{"compound": "(11-20) hexagonal close-packed rhenium surface", "system": "9.6 Å film", "method": "PET-MAD-S 1.6 (machine-learned potential)", "γ_surf [J/m²]": 3.5}
{"compound": "(100) epsilon-Ag3Sn surface", "space_group": "#59", "system": "4.8 Å film", "method": "DFT (PBE)", "remark": "doubtful: it includes the strain energy of another functional's geometry", "γ_surf [J/m²]": 0.5}
{"compound": "Ta4NbC5", "space_group": "#12", "method": "DFT (PBE)", "K0 [GPa]": 319}
{"compound": "HZO (HfZrO4)", "system": "thin (001)-oriented layer, about 8 Å thick ({101} on the underlying tetragonal axes)", "method": "DFT-LDA", "calculated smallest direct gap [eV]": 3.302}
{"compound": "zirconium titanate (ZrTiO4)", "space_group": "#119", "system": "(100) slab, 9.7 Å film", "method": "PW91", "remark": "doubtful: it includes the strain energy of another functional's geometry", "γ_surf [J/m²]": 0.7}
{"compound": "(11-20) Sn2SeTe surface", "space_group": "#166", "system": "8.6 Å film", "method": "DFT (PBEsol)", "calculated smallest direct gap [eV]": 0.589}
{"compound": "CoPd", "space_group": "#59", "method": "optB88-vdW", "electronic density of states near the Fermi level (within about 0.2 eV) [states/eV per atom]": 1.110, "mean carrier speed at the Fermi energy [10⁵ m/s]": 2.889, "spin polarization ratio near the Fermi energy [%]": -77.31, "highest spin moment of any atom [μ_B]": 1.793, "observed": "CoPd (phase not stated): ordered moment = 2 μB (for Co, neutron diffraction)"}
{"compound": "(010) delta-cesium lead triiodide surface", "space_group": "#62", "system": "7.1 Å film", "method": "revPBE", "remark": "doubtful: it includes the strain energy of another functional's geometry", "γ_surf [J/m²]": 0.1}
{"compound": "SiSn", "space_group": "Pm", "method": "DFT (PBE)", "crystal density [g/cc]": 4.385, "average nearest-neighbour interatomic distance [Å]": 2.530, "a-axis length [Å]": 7.434, "b-axis lattice constant [Å]": 4.261, "c-axis length [Å]": 7.465, "angle between the a and c axes of the conventional cell [degrees]": 109.9}
{"compound": "HfSn3O8", "space_group": "#12", "method": "DFT (PBEsol)", "mean atomic volume [A^3/atom]": 12}
{"compound": "InGa2AlO6", "space_group": "#146", "system": "neutral In vacancy, 40-atom cell", "method": "DFT-LDA", "net spin magnetic moment per cell [μ_B]": 3, "highest spin moment of any atom [μ_B]": 0.358}
{"compound": "TaWS3Se", "space_group": "#156", "system": "neutral Se vacancy, 24-atom cell", "method": "PBE+D3(BJ)", "average outward breathing displacement of the defect's nearest neighbours [Å]": -0.059, "displacement d_max of the most displaced host atom [Å]": 0.072}